## Mg2Hg2S3Se [R3m, No. 160]
HSE06 hybrid DFT results
average electron effective mass: 0.15 m₀

## Pb3HgS2Se2 [R3m]
r2SCAN meta-GGA results
average electron effective mass: 0.17 m₀